GdFe2B2 (space group I4/mmm), (101)-oriented surface, 10.0 Å film by rev-vdW-DF2+U+SOC (remark: doubtful: it includes the strain energy of another functional's geometry) → surface energy 2.69 J/m2
Hf4O (space group Fdd2), (110) surface, 14.9 Å film by r2SCAN meta-GGA → surface energy 2.29 J/m2
InSn2 (space group I4/mmm), (001) surface, 14.7 Å film by MACE-MPA-0 (machine-learned potential) → surface energy 0.41 J/m2
OsBiSe (space group P2_1/c), (100)-oriented surface, 12.0 Å film by HSE06 hybrid DFT → surface energy 1.15 J/m2